DFT results

## Ti2FePdSb2 [I-42d]
HSE06 results
mass density: 7.793 g cm⁻³
mean nearest-neighbour distance: 2.550 Å
lattice constant a: 6.006 Å
unit cell dimension c: 11.85 Å
mean Pd–neighbor distance (8 nearest neighbors): 2.646 Å

## BaPtGe3 [I4mm], Ga substituting for Ge (5-fold site), 1 in 15
r²SCAN results
ΔE_sub: -0.1 eV

## Zr₂CuAs₄ [P-4m2, no. 115], Sn atom occupying an As lattice site (site 1 of 3), 1/16 substitution
r²SCAN results
lattice constant a: 3.780 Å
unit cell dimension c: 9.182 Å
avg. dopant–NN distance (8 neighbors): 2.821 Å
change in average atomic volume: 1.164 %

## Ti₂CrIr [P4/mmm, no. 123], Mn atom occupying a Cr lattice site, with 25% manganese
mBEEF results
density of states N(E) averaged over approximately EF ± 0.4 eV: 0.552 states/eV per atom
spin polarization ratio near the Fermi energy: -62.36 %

## CsCl-type YAl, neutral Al vacancy, supercell of 32 atoms
vdW-DF2 results
density of states N(E) averaged over approximately EF ± 0.4 eV: 0.549 states/eV per atom

## Fe₂Co₃, (0001) film, ~10 Å slab cut parallel to {111} of the cubic parent structure, with Mn occupying the outermost Fe sites
r²SCAN results
density of states N(E) averaged over approximately EF ± 0.2 eV: 0.906 states/eV per atom
spin polarization ratio near the Fermi energy: -55.22 %
maximum spin magnetic moment on a single atom: 3.344 Bohr magnetons

## cadmium(II) bromide, sheet
LDA results
ionisation energy: 7.5 eV

## Ti₃TaC₂ [P6₃/mmc, no. 194], P atom occupying a C lattice site, 1/16 substitution
HSE06 results
density of states N(E) averaged over approximately EF ± 0.4 eV: 0.459 states/eV per atom

## Sc₂ZrPd [P4/mmm, no. 123], (110) facet, thickness t = 9.3 Å
HSE06 results
remark: doubtful: it includes the strain energy of another functional's geometry
γ_surf: 1.2 J/m²

## HgIn₂PbCl₄ [C2/m, no. 12], Sn atom occupying an In lattice site, 1/6 substitution
HSE06 results
calculated max. energy gap near EF: 1.260 eV
calculated occupied-unoccupied gap: 0.000 eV

## ZnPS3 [P-1]
rVV10 results
calculated Eg: 2.3 eV
measured: ZnPS3 (C2/m): optical gap 3.4 eV

## PuO [R-3m, no. 166], neutral native Pu interstitial, in the plutonium-rich limit, using a cell of 28 atoms
r²SCAN results
remark: doubtful
formation enthalpy: 6.6 eV